w-GaN:Lu with Lu at 8.33% of cation sites, (0001)-oriented film at +2% biaxial strain, single Ga44Lu4N48 special quasirandom structure | r2SCAN meta-GGA (remark: not checked against measurements) | electromechanical coupling coefficient k_t²: 5.2 %
wurtzite-structure GaN containing 16.7 at.% magnesium and 8.33 at.% niobium relative to total cations, cell and ions relaxed to zero stress, single Ga36Mg8Nb4N48 SQS cell | HSE06 hybrid DFT (remark: not checked against measurements) | electromechanical coupling coefficient k_t²: 3.1 %
wurtzite Ga0.75Sc0.25N with Gd on 12.5% of the cation sites, stress-free, one quasi-random Ga30Sc12Gd6N48 cell | r²SCAN+rVV10 (remark: not checked against measurements) | electromechanical coupling coefficient k_t²: 14.0 %
wurtzite-structure GaN containing 12.5 at.% strontium and 12.5 at.% germanium relative to total cations, cell and ions relaxed to zero stress, single Ga36Sr6Ge6N48 SQS cell | r2SCAN meta-GGA (remark: not checked against measurements) | electromechanical coupling coefficient k_t²: 1.3 %
wurtzite-structure GaN containing 16.7 at.% magnesium and 16.7 at.% silicon relative to total cations, (0001)-oriented film at +2% biaxial strain, single Ga32Mg8Si8N48 special quasirandom structure | r2SCAN meta-GGA (remark: not checked against measurements) | electromechanical coupling coefficient k_t²: 4.3 %
wurtzite-structure GaN containing 4.17 at.% beryllium and 4.17 at.% titanium relative to total cations, cell and ions relaxed to zero stress, single Ga44Be2Ti2N48 SQS cell | r²SCAN+rVV10 (remark: not checked against measurements) | electromechanical coupling coefficient k_t²: 1.5 %
wurtzite AlN with Be on 8.33% of the cation sites and Si on 8.33% of the cation sites, stress-free, one quasi-random Al40Be4Si4N48 cell | HSE06 hybrid DFT (remark: the same calculation in r2SCAN+rVV10 missed its lab check) | electromechanical coupling coefficient k_t²: 6.0 %
w-GaN:In with In at 41.7% of cation sites, cell and ions relaxed to zero stress, single Ga28In20N48 SQS cell | DFT (PBEsol) (remark: not checked against measurements) | electromechanical coupling coefficient k_t²: 2.5 %
wurtzite-structure Al0.75Sc0.25N containing 8.33 at.% calcium and 8.33 at.% hafnium relative to total cations, cell and ions relaxed to zero stress, single Al28Sc12Hf4Ca4N48 SQS cell | r2SCAN meta-GGA (remark: the same calculation in r2SCAN+rVV10 missed its lab check) | electromechanical coupling coefficient k_t²: 20.8 %
wurtzite-structure Al0.67Sc0.33N containing 4.17 at.% magnesium and 4.17 at.% silicon relative to total cations, cell and ions relaxed to zero stress, single Al28Sc16Si2Mg2N48 SQS cell | DFT-LDA (remark: the same calculation in r2SCAN+rVV10 missed its lab check) | electromechanical coupling coefficient k_t²: 26.3 %
wurtzite-structure Al0.75Sc0.25N containing 8.33 at.% magnesium and 8.33 at.% hafnium relative to total cations, cell and ions relaxed to zero stress, single Al28Sc12Hf4Mg4N48 SQS cell | r2SCAN meta-GGA (remark: the same calculation in r2SCAN+rVV10 missed its lab check) | electromechanical coupling coefficient k_t²: 22.6 %
w-Al0.75Sc0.25N:La with La at 8.33% of cation sites, cell and ions relaxed to zero stress, single Al32Sc12La4N48 SQS cell | HSE06 hybrid DFT (remark: the same calculation in r2SCAN+rVV10 missed its lab check) | electromechanical coupling coefficient k_t²: 15.1 %